DFT (PBEsol) run on NiAs-type NiTe, under uniaxial strain of -2% in the [0001] direction finished: density of states within about 0.2 eV of the Fermi energy = 0.602 states/eV per atom, ΔE vs. the undeformed cell = 3.027 meV/atom, σ (uniaxial, tension positive) = -2.708 GPa
DFT (PBE) run on CdMnTe₂ (P4/mmm, no. 123) (remark: not the ground state) finished: density of states within about 0.2 eV of the Fermi energy = 0.243 states/eV per atom, Fermi-surface average of v_F = 5.655 10⁵ m/s, electron spin polarization in an energy window around E_F = 69.56 %, maximum local spin moment = 4.525 Bohr magnetons
DFT (PBE) run on MoPt₂Ni₂Si₄ (P3m1, no. 156), constrained to the CoPt₂Ni₂Si₄ lattice finished: density of states within about 0.2 eV of the Fermi energy = 0.625 states/eV per atom
DFT (PBEsol) run on Mo2Ru3Ag3 (Amm2) finished: density of states within about 0.2 eV of the Fermi energy = 0.675 states/eV per atom
optB86b-vdW run on TiTaVSi6 (P2), +1% biaxial strain in the (100) plane finished: density of states within about 0.2 eV of the Fermi energy = 0.310 states/eV per atom
LAK run on KSb₂ (Fd3̄m, no. 227) (remark: doubtful) finished: density of states within about 0.2 eV of the Fermi energy = 0.860 states/eV per atom
rVV10 run on Ca₂TiRuO₆ (P4/mmm, no. 123) finished: density of states within about 0.2 eV of the Fermi energy = 0.343 states/eV per atom, electron spin polarization in an energy window around E_F = 24.80 %
DFT-LDA run on PbSiGe2 (P3m1) finished: density of states within about 0.2 eV of the Fermi energy = 0.162 states/eV per atom
rSCAN run on AuIn2 (Fm-3m), +0.5% biaxial strain in the (001) plane finished: density of states within about 0.2 eV of the Fermi energy = 0.329 states/eV per atom, Fermi-surface average of v_F = 12.02 10⁵ m/s
DFT-LDA run on LiCdPtSn (F4̄3m, no. 216) finished: density of states within about 0.2 eV of the Fermi energy = 0.253 states/eV per atom, Fermi-surface average of v_F = 10.15 10⁵ m/s, VRH shear modulus G = 34.71 GPa, Hill-averaged Young's modulus = 94.38 GPa, elastic stiffness constant C11 = 130.2 GPa, elastic stiffness constant C12 = 102.6 GPa
DFT (PBE) run on PtAu (P6̄m2, no. 187) finished: density of states within about 0.2 eV of the Fermi energy = 0.514 states/eV per atom, Fermi-surface average of v_F = 7.187 10⁵ m/s, VRH shear modulus G = 44.25 GPa, Hill-averaged Young's modulus = 122.4 GPa, E − E(CuPt-type) = 17.54 meV/atom
DFT (PBEsol) run on FeCo3PtNi3 (Pmm2), +2.4% uniaxial strain along [010] finished: density of states within about 0.2 eV of the Fermi energy = 1.048 states/eV per atom, electron spin polarization in an energy window around E_F = -67.96 %, maximum local spin moment = 2.522 Bohr magnetons, ΔE vs. the undeformed cell = 6.664 meV/atom, σ (uniaxial, tension positive) = 7.954 GPa